DFT results

(Zn, Si)-codoped w-AlN with Zn on 8.33% and Si on 8.33% of cation sites, (0001) film at 0% biaxial strain, one quasi-random Al40Zn4Si4N48 cell by LDA (remark: the same calculation in r2SCAN+rVV10 missed its lab check) → basal-plane high-frequency permittivity ε∞,11, 3 ∥ c 4.60, optical dielectric constant along the c-axis 4.85
(Li, Sc)-codoped w-ZnO with Li on 8.33% and Sc on 8.33% of cation sites, stress-free, one quasi-random Zn40Li4Sc4O48 cell by LDA (remark: the same calculation in r2SCAN+rVV10 missed its lab check) → basal-plane high-frequency permittivity ε∞,11, 3 ∥ c 4.55, optical dielectric constant along the c-axis 4.62
silicon-doped wurtzite AlN (6.25% of the cation sites) with 2.08% compensating cation vacancies, stress-free, one quasi-random Al44Si3N48 cell by r2SCAN (remark: the same calculation in r2SCAN+rVV10 missed its lab check) → basal-plane high-frequency permittivity ε∞,11, 3 ∥ c 4.19, optical dielectric constant along the c-axis 4.37
(Mg, Hf)-codoped w-AlN with Mg on 25% and Hf on 25% of cation sites, stress-free, one quasi-random Al24Mg12Hf12N48 cell by PBEsol (remark: the same calculation in r2SCAN+rVV10 missed its lab check) → basal-plane high-frequency permittivity ε∞,11, 3 ∥ c 5.46, optical dielectric constant along the c-axis 5.86
wurtzite-type AlN with antimony substituted on 4.17% of the cation sites, stress-free, one quasi-random Al46Sb2N48 cell by PBEsol (remark: the same calculation in r2SCAN+rVV10 missed its lab check) → basal-plane high-frequency permittivity ε∞,11, 3 ∥ c 4.96, optical dielectric constant along the c-axis 5.21
(Zn, Ta)-codoped w-AlN with Zn on 4.17% and Ta on 2.08% of cation sites, stress-free, one quasi-random Al45Zn2TaN48 cell by HSE06 (remark: the same calculation in r2SCAN+rVV10 missed its lab check) → basal-plane high-frequency permittivity ε∞,11, 3 ∥ c 4.26, optical dielectric constant along the c-axis 4.47
wurtzite AlN doped with Sc (50% of all cation sites), with the dopants filling adjacent c-planes in sequence, stress-free, Al24Sc24N48 cell by r2SCAN+rVV10 (remark: this method missed its lab check) → basal-plane high-frequency permittivity ε∞,11, 3 ∥ c 5.39, optical dielectric constant along the c-axis 5.33
wurtzite-type Al₀.₈₃Sc₀.₁₇N with gadolinium substituted on 12.5% of the cation sites, stress-free, one quasi-random Al34Sc8Gd6N48 cell by LDA (remark: the same calculation in r2SCAN+rVV10 missed its lab check) → basal-plane high-frequency permittivity ε∞,11, 3 ∥ c 5.46, optical dielectric constant along the c-axis 5.69